Simulation summary

Task: estimate the r2SCAN+rVV10 and r2SCAN result for tetragonal MoCu2Te4 (#121).
Answer: C11 71.7 GPa, C12 15.2 GPa, C13 12.4 GPa, C33 33.8 GPa, C44 12.5 GPa and C66 24.8 GPa

Q: What does r2SCAN+U and HSE06 give for monoclinic V2ScO6 (#8)?
A: The C11 is 235 GPa, the C12 is 94.1 GPa, the C13 is 94.3 GPa, the C22 is 281 GPa, the C23 is 97.3 GPa and the C33 is 196 GPa.

Task: estimate the r2SCAN+U and HSE06 result for rhombohedral IrNi2ZnO6 (#146).
Answer: C11 278 GPa, C12 140 GPa, C13 115 GPa, C33 246 GPa, C44 57.7 GPa and C14 18.5 GPa

Task: estimate the r2SCAN+rVV10 and r2SCAN result for HgCdTe2 (Cm).
Answer: C46 -0.4 GPa

Q: What does r2SCAN+rVV10 and r2SCAN give for tetragonal AlMg2AgTe4 (#121)?
A: The C11 is 55.9 GPa, the C12 is 37.4 GPa, the C13 is 37.7 GPa, the C33 is 54.2 GPa, the C44 is 19.8 GPa and the C66 is 20.7 GPa.

Q: What does r2SCAN and PBEsol+U give for orthorhombic Fe2La2S5 (#36)?
A: The C11 is 144 GPa, the C12 is 62.4 GPa, the C13 is 54.6 GPa, the C22 is 130 GPa, the C23 is 46.1 GPa and the C33 is 115 GPa.

Q: What does r2SCAN give for crawfordite (Na3SrCO7P)?
A: The C11 is 109 GPa, the C12 is 26.6 GPa, the C13 is 38.3 GPa, the C22 is 99.6 GPa, the C23 is 32.0 GPa and the C33 is 104 GPa.

Task: estimate the r2SCAN result for rhombohedral Mg2BiYO6 (#146).
Answer: C11 250 GPa, C12 107 GPa, C13 75.1 GPa, C33 193 GPa, C44 78.1 GPa and C14 2.4 GPa

Q: What does r2SCAN give for orthorhombic GaInCa2S5 (#36)?
A: The C11 is 135 GPa, the C12 is 35.0 GPa, the C13 is 23.6 GPa, the C22 is 54.9 GPa, the C23 is 51.3 GPa and the C33 is 62.7 GPa.

Task: estimate the r2SCAN result for SrCaLaBiO6 (Pc).
Answer: C44 65.1 GPa, C55 53.6 GPa, C66 58.1 GPa, C15 0.3 GPa, C25 8.0 GPa and C35 -10.7 GPa

Q: What does r2SCAN+rVV10 and r2SCAN give for Ga2Te2Se (Cc)?
A: The C11 is 53.6 GPa, the C12 is 14.2 GPa, the C13 is 17.3 GPa, the C22 is 37.4 GPa, the C23 is 23.8 GPa and the C33 is 89.8 GPa.

Q: What does r2SCAN give for monoclinic Zn3GeTe2F6 (#5)?
A: The C46 is -0.2 GPa.

Task: estimate the r2SCAN+rVV10 and r2SCAN result for hexagonal Sr4OI6 (#186).
Answer: C11 48.5 GPa, C12 21.6 GPa, C13 18.6 GPa, C33 46.9 GPa and C44 12.4 GPa

Q: What does r2SCAN+rVV10 and r2SCAN give for rhombohedral GeSb2Te4 (#160)?
A: The C11 is 73.4 GPa, the C12 is 23.4 GPa, the C13 is 17.2 GPa, the C33 is 41.7 GPa, the C44 is 13.5 GPa and the C14 is -3.3 GPa.

Q: What does r2SCAN+rVV10 and r2SCAN give for CdZnTe2 (I-42d)?
A: The C11 is 63.4 GPa, the C12 is 39.9 GPa, the C13 is 39.7 GPa, the C33 is 60.9 GPa, the C44 is 25.6 GPa and the C66 is 25.5 GPa.

Task: estimate the r2SCAN+U and HSE06 result for SrFeRuO6 (P312).
Answer: C11 220 GPa, C12 104 GPa, C13 63.9 GPa, C33 116 GPa, C44 41.9 GPa and C15 -17.3 GPa